First-principles data

formula	case	functional	remark	result
free pair of neutral palladium and gold atoms	energies in the center-of-mass system, collision at zero impact parameter, lowest state found	scalar-relativistic MP2	not checked against measurements	distance of closest approach at 1 eV 2.000 Å; distance of closest approach at 3 eV 1.896 Å; distance of closest approach at 10 eV 1.715 Å; distance of closest approach at 30 eV 1.502 Å; distance of closest approach at 100 eV 1.234 Å
free pair of neutral manganese and platinum atoms	energies in the center-of-mass system, collision at zero impact parameter, lowest state found	scalar-relativistic MP2	not checked against measurements; lacks spin-orbit coupling, which matters here	distance of closest approach at 10 eV 1.526 Å; distance of closest approach at 100 eV 1.077 Å